O interstitial near the o-HfO2(100)/a-SiO2 interface, 0.1 Å into the orthorhombic HfO2 from interface 1, bonded to 1 Hf + 1 O at charge +1, bonded to 1 Hf + 1 Si at charge -2 by TASK (remark: one site in one model; the same calculation in HSE06 missed its lab check) -> transition level above valence band of orthorhombic HfO2 (+1/0) 1.38 eV, transition level above valence band of orthorhombic HfO2 (0/-2) 1.17 eV